Calculated properties

When a Cl atom (bonded to P; one of 3 alike) of intact adsorbed PCl3 on bare α-Al2O3(0001) (coverage 0.73 per nm²) is calculated with r²SCAN+rVV10 (remark: at best metastable, as a reacted form is lower), the internuclear distance of the chlorine-phosphorus bond is 2.01 Å and the height relative to the topmost heavy atom of the surface before adsorption is 3.4 Å.